{"formula": "tetragonal TiAl", "sg": "P4/mmm", "case": "cleavage on the (111) plane, L1_0 structure, cleaved at an interlayer spacing of 2.31 Å, mixed Ti-Al termination on both surfaces", "xc": "r2SCAN meta-GGA", "broken-bond density [per nm²]": 43.2, "longitudinal elastic constant normal to the plane [GPa]": 264}